Simulation summary

DFT-r2SCAN gives an O atom (bonded to 1 In, 1 Ga and 1 Zn; 3.42 Å from the defect) at an O vacancy holding one H (charge +1; as H on metal; the missing O was bonded to 2 In, 1 Ga and 1 Zn; nearest metals Ga at 2.0 Å, In at 2.0 Å, In at 2.5 Å, Zn at 2.8 Å and Zn at 3.5 Å) in a-InGaZnO4 at a low density of 4.75 g/cm³ (remark: not checked against measurements; a learned potential made the glass; without the cell's charged background, about 0.2 eV higher per unit of positive charge; with the core hole its sign may differ) an initial-state ΔBE(O 1s) vs. the O mean in the defect-free film of -0.24 eV and an initial-state ΔBE(O 1s) vs. the same atom without the defect of 0.12 eV.

DFT-r2SCAN gives an O atom (bonded to 4 In; 3.52 Å from the defect) at an O vacancy (charge 0; the missing O was bonded to 4 In; nearest metals In at 1.9 Å, In at 2.1 Å, In at 2.3 Å, In at 2.3 Å and In at 3.4 Å) in amorphous phase of In-Ga-Zn-O with 10:1:1 cation stoichiometry (remark: not checked against measurements; a learned potential made the glass; with the core hole its sign may differ) an initial-state ΔBE(O 1s) vs. the O mean in the defect-free film of 0.10 eV and an initial-state ΔBE(O 1s) vs. the same atom without the defect of 0.06 eV.

DFT-r2SCAN predicts that an O atom (of a hydroxyl; neighbours Ga at 2.00 Å (which has 5 O), In at 2.22 Å (6 O), In at 2.26 Å (5 O); H at 0.983 Å; 0.98 Å from the defect) at interstitial H (charge -1; as a hydroxyl; nearest metals Ga at 2.3 Å, In at 2.4 Å, Zn at 2.7 Å, In at 2.7 Å and Zn at 2.8 Å) in amorphous In-Ga-Zn oxide (In:Ga:Zn = 2:1:2) (remark: not checked against measurements; a learned potential made the glass; it may ionize in a larger cell; metals trap two of the electrons, and in HSE06 such forms are almost never as stable as charge +1; without the cell's charged background, about 0.2 eV higher per unit of positive charge; with the core hole its sign may differ) has an initial-state ΔBE(O 1s) vs. the O mean in the defect-free film of 1.08 eV and an initial-state ΔBE(O 1s) vs. the same atom without the defect of 1.53 eV.

DFT-r2SCAN gives an O atom (bonded to 3 In and 1 Ga; 3.93 Å from the defect) at an O vacancy holding one H (charge -1; as H on metal; the missing O was bonded to 3 In; nearest metals In at 1.7 Å, In at 1.9 Å, In at 2.4 Å, Ga at 3.4 Å and In at 3.4 Å) in amorphous oxide of In and Ga in the atomic ratio 1:1 (remark: not checked against measurements; a learned potential made the glass; metals trap two of the electrons, and in HSE06 such forms are almost never as stable as charge +1; without the cell's charged background, about 0.2 eV higher per unit of positive charge; with the core hole its sign may differ) an initial-state ΔBE(O 1s) vs. the O mean in the defect-free film of -0.64 eV and an initial-state ΔBE(O 1s) vs. the same atom without the defect of 0.02 eV.

DFT-r2SCAN predicts that an O atom (bonded to 2 In and 2 Zn; 3.12 Å from the defect) at interstitial H (charge -1; as H on metal; nearest metals In at 1.8 Å, In at 2.3 Å, Zn at 2.4 Å, Zn at 3.0 Å and Zn at 3.1 Å) in amorphous In-Ga-Zn oxide (In:Ga:Zn = 2:1:1) (remark: not checked against measurements; a learned potential made the glass; usually not the lowest form at this charge; without the cell's charged background, about 0.2 eV higher per unit of positive charge; with the core hole its sign may differ) has an initial-state ΔBE(O 1s) vs. the O mean in the defect-free film of 0.21 eV and an initial-state ΔBE(O 1s) vs. the same atom without the defect of -0.10 eV.